First-principles data

Compound, Symmetry, Case, Method, Remark, Result
AlSb (F-43m) with 6.25% of the Sb atoms replaced by Se (1.1×10²¹ cm⁻³), -, "without spin-orbit coupling, r2SCAN+rVV10 cell size and shape kept as before doping, periodically spaced neutral dopants", HSE06 on r²SCAN geometries, not checked against measurements; its carriers are neither clearly free nor bound, ΔEV on doping (host-core aligned) -0.104 eV; valence-band-edge spectral weight after doping 93 %; Se character at the top of the valence band 1.5 %
"NH2/NH-terminated β-Si3N4(10-10) (4.5 NH2/nm², 4.5 NH/nm²)", -, "etch step (*N)SiF3 + H2O(g) → *NH + SiF3(OH)(g) (H2O breaking the last Si-N back bond; once the site has reacted with 2 HF; the site also has a dative bond to *NH2), 1.32 nm² surface cell", transition-state theory on RPBE//r²SCAN+rVV10, r2SCAN+rVV10 missed its lab check on barriers; a higher saddle may lie on the way, "log10 reaction rate (s⁻¹ per free site, from gas, 1 Torr, 25 °C) -9.5; log10 reaction rate (s⁻¹ per free site, from gas, 1 Torr, 250 °C) -4.8; log10 reaction rate (s⁻¹ per free site, from gas, 1 Torr, 600 °C) -2.2; base-10 logarithm of the first-order rate constant in s⁻¹ for reaction of the adsorbed reactant at 25 °C -1.8"
a shorted capacitor of polar (Pca21) Hf0.5Zr0.5O2 (001) between O-ended IrO2(100) electrodes, -, "8 cation planes thick, ordered alloy, rutile IrO2 strained to fit the film, abrupt single-domain model, polarization counted from cubic fluorite, with 1/2 O removed for each outermost cation at its top interface", r²SCAN+rVV10, "not checked against measurements; an electrode reconstructed; such voltages were far off in lab checks, mostly with the wrong sign", "built-in potential difference at zero D field (electron SBH, top minus bottom) -0.78 V"
pristine (0001) facet of Co, -, "ordered monolayer of the alkyne C12H5F17 (R-C≡CH → RCC* + ½ H2, R = 1H,1H,2H,2H-perfluorodecyl), Γ = 2.72 molecules nm⁻², 1/cell", optB88-vdW on rev-vdW-DF2 geometries, this kind of calculation missed its lab check; such changes were mostly too negative; noisy by about 0.05 eV, Φ_coated − Φ_uncoated 0.38 eV
GeCl3CH2CH3 + Zn(C2H5)2 → GeCl2(CH2CH3)2 + Zn(C2H5)Cl (gas-phase ligand exchange), -, -, PBE0-D3(BJ)//ωB97X-D3(BJ), not checked against measurements, enthalpy of reaction at 298 K -101.3 kJ/mol
Zn/Sn co-substituted wurtzite GaN with cation-site fractions of 25% Zn and 25% Sn, -, "stress-free, Ga24Zn12Sn12N48 SQS supercell, one configuration", r²SCAN+rVV10, -, cell volume divided by the number of cation sites 24.70 Å³; c/a lattice parameter ratio 1.624; mean u parameter 0.3770
wurtzite OZn, -, "complex of a Cu-for-Zn substitution and a Na-for-Zn substitution, charge 0, spin 1, about Cs symmetry, nucleus: O with 1 Cu at 1.93 Å and 3 Zn at 1.99 to 2.02 Å, 1.93 Å from the atom with the most spin", DD-PBE0 on HSE06 geometries, -, ¹⁷O hyperfine coupling (Axx + Ayy + Azz)/3 -4.60 MHz; A_dip(¹⁷O) (A∥ = A_iso + 2A_dip) 4.09 MHz; eQV_zz/h at the ¹⁷O nucleus 1.03 MHz; site spin magnetisation (Voronoi-cell integration) 0.092 electrons
rutile TiO2 codoped with 2 Y_Ti and 1 Mo_Ti per 16 f.u., -, "minimum-energy configuration among those tried, relaxed to σ = 0, SG P1, ideal rutile axes a ≤ b, one domain, 0 K, constant strain", r²SCAN+rVV10 with PBEsol's Born charges and ε∞, "this method missed its lab check; the rutile cell is partly reconstructed; the rutile cell can't hold a distortion that may lower it; the cell is polar, so this may be a frozen ferroelectric's response; undoped rutile TiO2 comes out much too soft", lowest principal static k-value 94.7; intermediate principal component of the diagonalized static dielectric tensor 143; largest eigenvalue of the static dielectric tensor 205
t-phase ZrO2 (P42/nmc) with 12.5% Gd (cation-site basis) and 3.12% compensating O vacancies (O-site basis), -, "in-plane lattice fixed to the polar phase's (111) plane at 0% biaxial strain, most stable orientation of this phase, one Zr28Gd4O62 special quasirandom structure", DFT (LDA), "the same calculation in r2SCAN+rVV10 missed its lab check; a more distorted form of the stress-free polar phase is lower; the tetragonal cell is distorted, and is tetragonal only on average", energy above the polar Pca2_1 film -66.0 meV per formula unit
NNb2, No. 162, "Y diffusion by exchange with a vacancy, on the Nb sublattice, in a pair with one Nb vacancy", RPBE on r²SCAN geometries, not checked against measurements, solute–vacancy binding energy (positive = attractive) 0.13 eV
In-Zn-O in the amorphous phase (In:Zn at. ratio 1:2), -, "O atom (bonded to 2 In and 3 Zn; 2.53 Å from the defect) at interstitial H (charge -1; as H on metal; nearest metals Zn at 1.6 Å, In at 1.9 Å, Zn at 2.1 Å, Zn at 2.6 Å and Zn at 3.2 Å)", DFT (r2SCAN), "not checked against measurements; a learned potential made the glass; usually not the lowest form at this charge; without the cell's charged background, about 0.2 eV higher per unit of positive charge; with the core hole its sign may differ", initial-state O 1s core-level binding energy shift relative to the O average in the defect-free film -0.11 eV; initial-state oxygen 1s core-electron binding energy minus that of the same atom without the defect -0.03 eV
In-Zn-O in the amorphous phase (In:Zn at. ratio 2:1), -, "Zn atom (bonded to 4 O at 1.92 to 2.02 Å), quenched structure 5, no defects", LAK on r²SCAN geometries, such values missed their lab check; a learned potential made the glass, C_Q(⁶⁷Zn) 16.8 MHz
In-Zn-O in the amorphous phase (In:Zn at. ratio 1:5), -, "O atom (bonded to 4 Zn; 2.52 Å from the defect) at an O vacancy holding two H (charge +2; as one H on metal and a hydroxyl; the missing O was bonded to 4 Zn; nearest metals Zn at 1.7 Å, Zn at 2.0 Å, Zn at 2.2 Å, Zn at 2.6 Å and In at 3.1 Å)", DFT (r2SCAN), "not checked against measurements; a learned potential made the glass; includes a lasting rearrangement of the glass; without the cell's charged background, about 0.2 eV higher per unit of positive charge; with the core hole its sign may differ", initial-state O 1s core-level binding energy shift relative to the O average in the defect-free film 0.19 eV; initial-state oxygen 1s core-electron binding energy minus that of the same atom without the defect 0.36 eV
In-Ga-O in the amorphous phase (In:Ga at. ratio 2:1), -, "H atom (of a hydroxyl; nearest O at 0.982 and 1.81 Å; its O has In at 2.24 Å (which has 5 O), In at 2.29 Å (6 O), In at 2.37 Å (6 O)) at interstitial H (charge -1; as a hydroxyl; nearest metals In at 2.4 Å, In at 2.5 Å, In at 2.5 Å, In at 2.9 Å and Ga at 3.2 Å)", HSE06 on r²SCAN geometries, "such values missed their lab check, which had only other elements; a learned potential made the glass; it may ionize in a larger cell; metals trap two of the electrons, and in HSE06 such forms are almost never as stable as charge +1; includes a lasting rearrangement of the glass", ²H quadrupole coupling constant C_Q 0.247 MHz; electric field gradient asymmetry parameter 0.05
Al on Si's site in a stack of amorphous HfO2 and amorphous SiO2 between TiN(001) electrodes with 1.7 more O per nm², -, "9.9 Å from the electrode's outer plane at interface 2 (with the amorphous SiO2) and 0.9 Å from the boundary between the oxides, in the amorphous SiO2, at a site bonded to 4 O, 8.6×10¹³ per cm²", DFT (r2SCAN), one site in one model; includes a wider rearrangement of the stack; a lone defect's would differ; not checked against measurements, formation energy at the electrode's Fermi level (against fcc Al and Si) -2.14 eV
B2Ti, No. 191, "structure type AlB2, tensile axis ∥ [10-10], other σij = 0", DFT (r2SCAN), -, strain energy at 1% tensile strain 1.7 meV/atom; strain energy at 2.5% tensile strain 10.4 meV/atom; strain energy at 5% tensile strain 39.3 meV/atom; strain energy at 7.5% tensile strain 83.8 meV/atom; strain energy at 10% tensile strain 140.4 meV/atom; strain energy at 12.5% tensile strain 205.2 meV/atom